Calculated properties

Task: estimate the DFT-r2SCAN result for neutral N on the As site (N_As) (site 2 of 3) in Ga8NAs7 in R3 (32-site supercell, all Δμ = 0 relative to the elemental phases).
Answer: E_f 0.28 eV

Q: What does OFR2 give for neutral Te on the Pd site (Te_Pd) in kotulskite (PdTe) (in the tellurium-rich limit, using a cell of 32 atoms) (remark: doubtful: it includes the strain energy of another functional's geometry)?
A: The E_f is 1.09 eV.

Task: estimate the DFT-PBEsol result for neutral Li at an interstitial site (Li_i) in AlGa2B5N8 in Pm (32-site supercell, all Δμ = 0 relative to the elemental phases).
Answer: E_f 3.02 eV

Task: estimate the LAK result for neutral Li at an interstitial site (Li_i) in Ca5As4P4 in C2/m (26-site supercell, all Δμ = 0 relative to the elemental phases) (remark: doubtful: it includes the strain energy of another functional's geometry).
Answer: E_f 0.74 eV